Simulation summary

When Ir2Co3Ni3 (space group Pmn21) (2 + 2 superlattice) is calculated with PBEsol+DMFT, the calculated band gap is 0.00 eV. We ran SevenNet-0 (machine-learned potential) on Zn2Cd2S2SeTe (space group C2) ((1,1) superlattice) and found that its cell volume per atom is 26.1 Å^3/atom. When Y3TiO (space group Pm-3m) is calculated with LDA (remark: doubtful: it includes the strain energy of another functional's geometry), the ΔEf is -1.21 eV per atom. When VZnAlGa (space group I-4m2) ((1,1) superlattice) is calculated with PET-OMAD-S (machine-learned potential), the cell volume per atom is 13.9 Å^3/atom.